Computed values

At the r2SCAN level, a Sr substitutional on Y (6-fold site) in X2-yttrium oxyorthosilicate (substitution level 1/8) shows a cell length a of 14.51 Å, a unit cell dimension b of 6.822 Å, a cell parameter along the c axis of 10.34 Å, an average bond length at the dopant site (6 nearest neighbors) of 2.472 Å and an atomic volume change ΔΩ/Ω0 of 1.490 %.